Task: estimate the HSE result for V_As near the In₀.₅Ga₀.₅As/InP(001) interface, with the In₀.₅Ga₀.₅As pseudomorphic (3.7 angstroms inside the In₀.₅Ga₀.₅As from interface 1, at a site with 2 Ga and 2 In bonds) (remark: one site in one model; a metastable level; this method missed its lab check).
Answer: vertical CTL from q = +3 to q = +2 with respect to the In₀.₅Ga₀.₅As VBM 0.55 eV, relaxation energy after the vertical transition from charge +3 to +2 0.50 eV and configuration-coordinate difference ΔQ between the +3 and +2 charge states 10.0 amu^½ Å